Compound; Case; Method; Remark; Electron-impact ionization rate coefficient (Maxwellian electrons, kT = 2 eV) [m³/s]; Electron-impact ionization rate coefficient (Maxwellian electrons, kT = 3 eV) [m³/s]; Electron-impact ionization rate coefficient (Maxwellian electrons, kT = 5 eV) [m³/s]; Electron-impact ionization rate coefficient (Maxwellian electrons, kT = 10 eV) [m³/s]
gaseous RuH2(PF3)2; name: dihydridobis(trifluorophosphine)ruthenium; binary-encounter-Bethe (BEB) theory on Hartree-Fock orbitals with an ωB97M-V threshold; "not checked against measurements; Hartree-Fock's electronic state may differ from DFT's"; 2.7e-16; 2.1e-15; 1.5e-14; 8.4e-14